| Formula | Space group | System | Method | Remark | Result |
|---|---|---|---|---|---|
| Li2AgCl3 | Immm | +1.6% biaxial strain in the (100) plane | r2SCAN+D3(BJ) | doubtful | hole mass (harmonic mean over directions) 1.332 m_e |
| cubic Sn₃N₄ | I4̄3d | - | WC | doubtful: the gap is so narrow that the bands may be inverted | hole mass (harmonic mean over directions) 0.872 m_e |
| orthorhombic ordered Ge₀.₇₅Si₀.₂₅O₂ | Cmmm | (100) in-plane biaxial strain of +1.5% | LDA | - | hole mass (harmonic mean over directions) 1.340 m_e |
| trigonal Zn₆S₅Se | P3m1 | (0001) in-plane biaxial strain of -1% | PBEsol | - | hole mass (harmonic mean over directions) 0.401 m_e; energy relative to the unstrained cell 2.470 meV/atom; mean in-plane stress, positive in tension -1.590 GPa |